{"formula": "Y7CaSi8Te24", "sg": "R3", "xc": "r2SCAN+rVV10", "G [GPa]": 11, "Young's modulus [GPa]": 29}
{"formula": "Cu2Ga4N2H6Se7", "sg": "Imm2", "xc": "HSE", "calculated direct gap Eg^dir [eV]": 0.10}